We ran DFT-PBEsol on Sn₃Pb₃Se₅Te (space group C2/m) and found that its formation energy is -0.45 eV per atom.
We ran vdW-DF2 on CdMgO₂ (space group P4/mmm) and found that its formation energy is -2.01 eV per atom.
We ran vdW-DF2 on SnCuTlTe₃ (space group P2₁/m) (remark: doubtful: it includes the strain energy of another functional's geometry) and found that its formation energy is 0.01 eV per atom.
When Zn₂HgMg₂Te₅ (space group I4̄m2) is calculated with revTPSS (remark: doubtful: it includes the strain energy of another functional's geometry), the formation energy is -0.51 eV per atom.